{"compound": "vacant O site near the interface of SiO2 on 4H-SiC (0001) and (000-1)", "system": "3.5 Å into the amorphous SiO2 from interface 1, the Si face, (0001), of 4H-SiC against SiO2, total charge +1, reaction: Si-H-Si → Si-Si + H on a nearby anion", "method": "HISS", "remark": "one path at one site in one model; not checked against measurements", "forward activation energy [eV]": 2.82}